{"compound": "H interstitial near the m-HfO2(001)/a-SiO2 interface", "system": "0.6 Å into the monoclinic HfO2 from interface 2, bonded to 1 O at charge +2, bonded to 1 Hf + 1 Si at charge -1", "method": "r2SCAN meta-GGA", "remark": "one site in one model; its depth differs with its charge; the same calculation in HSE06 missed its lab check", "defect level (+1/-1) measured from the valence band edge of monoclinic HfO2 [eV]": 3.30}